DFT results

[DD-r²SCAN] monoclinic HfO2 (P21/c), W on Hf's site next to a vacancy of O, on the O site with 3 Hf neighbours at a mean 2.08 Å, net spin 1 μB at charge +3 and 2 μB at charge +2 (remark: the spin is unsure; the pair isn't bound at some charges): configuration-coordinate difference ΔQ between the q = +3 and q = +2 equilibrium geometries = 2.17 amu^½ Å, ΔR_max between charge states +3 and +2 = 0.14 Å
[r2SCAN] wurtzite ZnO (P63mc), S on O's site next to a vacancy of O, net spin 1 μB at charge +1 and 0 μB at charge 0 (remark: one charge is never the lowest (negative U)): configuration-coordinate difference ΔQ between the q = +1 and q = 0 equilibrium geometries = 5.30 amu^½ Å, ΔR_max between charge states +1 and 0 = 0.39 Å